{"compound": "AlMo₃", "space_group": "Pm3̄n", "method": "PBEsol on rescaled r²SCAN geometries", "remark": "not checked against measurements", "bulk Sharvin conductance per unit area in the [110] direction at 300 K [×10¹⁵ S/m²]": 0.485}
{"compound": "Al₃Ni₂", "space_group": "P3̄m1", "method": "PBEsol on rescaled r²SCAN geometries", "remark": "not checked against measurements", "bulk Sharvin conductance per unit area in the [21̄1̄0] direction at 300 K [×10¹⁵ S/m²]": 0.596}
{"compound": "ZrAl₃", "space_group": "I4/mmm", "system": "D023 structure", "method": "PBEsol + non-self-consistent spin-orbit coupling on rescaled r²SCAN geometries", "remark": "not checked against measurements", "bulk Sharvin conductance per unit area in the [100] direction at 300 K [×10¹⁵ S/m²]": 0.441}
{"compound": "NbSi₂", "space_group": "P6₂22", "method": "RPBE on rescaled r²SCAN geometries", "remark": "not checked against measurements", "bulk Sharvin conductance per unit area in the [112̄3̄] direction at 300 K [×10¹⁵ S/m²]": 0.367}
{"compound": "Al2Sc", "space_group": "Fd-3m", "method": "RPBE on rescaled r²SCAN geometries", "remark": "not checked against measurements", "bulk Sharvin conductance per unit area in the [11̄0] direction at 300 K [×10¹⁵ S/m²]": 0.533}
{"compound": "W₂N", "space_group": "I4₁/amd", "method": "PBEsol + non-self-consistent spin-orbit coupling on rescaled r²SCAN geometries", "remark": "not checked against measurements", "bulk Sharvin conductance per unit area in the [11̄1̄] direction at 300 K [×10¹⁵ S/m²]": 0.808}
{"compound": "Pt₂Si", "space_group": "I4/mmm", "method": "PBEsol + non-self-consistent spin-orbit coupling on rescaled r²SCAN geometries", "remark": "not checked against measurements", "bulk Sharvin conductance per unit area in the [111̄] direction at 300 K [×10¹⁵ S/m²]": 0.757}